First-principles data

Q: What does MACE-MPA-0 (machine-learned potential) give for Ga at the Si position (site 4 of 5) in SnSi5Ge6 (Pm, #6) (1 out of 10)?
A: The substitution energy is 0.04 eV.

Q: What does optB88-vdW give for Sn2Ge2Se3Te (Pm, #6) (remark: doubtful: it includes the strain energy of another functional's geometry)?
A: The E_f is -0.34 eV atom⁻¹.

Q: What does MACE-MPA-0 (machine-learned potential) give for the neutral Li vacancy (site 1 of 2) in NbTaLi2O6 (R3, #146) (vs. pure elements, 40 atoms/cell)?
A: The formation energy E_f is 3.78 eV.

Q: What does MS2 give for a neutral O vacancy (next to 2 Ti and 1 V) in HfTi2VO8 (Cmmm) (24-atom cell)?
A: The total magnetic moment per cell is 4.013 μ_B and the maximum spin magnetic moment on a single atom is 1.656 μ_B.

Task: estimate the DFT-LDA result for S at the N position in Zr2CN (Pmmm, #47) (+3% equibiaxial strain in (100) ∥ cubic {110}, replacing 1 in every 8).
Answer: density of states N(E) averaged over approximately EF ± 0.4 eV 0.267 states/eV per atom

Task: estimate the PET-MAD-S 1.6+D3(BJ) (machine-learned potential) result for the (110) surface of zinc-blende GaSb (F-43m) (17.6 Å film).
Answer: surface energy 0.70 J m-2

Task: estimate the DFT (PBE) result for Sc2O3 (R-3c, #167).
Answer: calculated smallest direct gap 4.224 eV
Measurements on Sc2O3 (cubic, Ia-3) find a band gap of 6.0 eV.

Q: What does DFT (PBE) give for a (010)-oriented Ta2O5 surface (Pmmn, #59) (19.7 Å thin film)?
A: The surface energy is 0.63 J m-2.